First-principles data

At the rev-vdW-DF2//r²SCAN+rVV10 level, Mo(CO)6 adsorbed on a full inhibitor layer of benzotriazole (bound by benzotriazole → C6H4N3* + ½ H2; 5.0 per nm²), less one molecule per cell, on bare TiN(100) (1.78 nm² cell) (remark: not checked against measurements) shows a non-dissociative adsorption energy (negative if bound) of -0.31 eV. According to rev-vdW-DF2//r²SCAN+rVV10, TiBr4 adsorbed on a full inhibitor layer of butanethiol (bound by BuSH → C4H9S* + ½ H2; 6.1 per nm²), less one molecule per cell, on bare Cu(111) (1.48 nm² cell) (remark: not checked against measurements) has a non-dissociative adsorption energy (negative if bound) of -0.71 eV.